Calculated properties

N(CH3)3 on Al/Ru-terminated RuAl(110) / optB88-vdW//rev-vdW-DF2 (remark: the same calculation in rev-vdW-DF2 missed its lab check on binding energies) / harmonic Gibbs free energy of adsorption at 10 Pa and 200 °C 0.14 eV / harmonic Gibbs free energy of adsorption at 10 Pa and 300 °C 0.39 eV / harmonic Gibbs free energy of adsorption at 10 Pa and 400 °C 0.64 eV
zincblende SiGe (space group F-43m, #216), vacancy–O defect pair (V_Ge–O_i), ordered alloy, total magnetic moment 0 μB for q = 0 and 1 μB for q = -1, metastable configuration for q = -1 / HISS (remark: this method missed its lab check) / (0/-1) defect level above the top of the valence band 0.76 eV / (0/-1) defect level below the bottom of the conduction band 0.59 eV
ZnInGaO4 (space group R3m), Sr on In's site, ordered model, charge -1 / DFT-PBEsol (remark: its small supercell probably lowers the symmetry) / d(Sr–O) for the 6 closest O atoms 2.41 angstrom / radial force constant kr between Sr and each of its 6 nearest O neighbours 3.5 eV/Å²
a 2-atom Sn cluster on β-Si3N4(10-10) with 4.5 NH2 and 4.5 NH per nm², unreacted with the surface / r²SCAN+rVV10 (remark: this method missed its lab check; may include a change of the surface itself) / heaped or upright form energy, taken relative to the flat-lying form 0.58 eV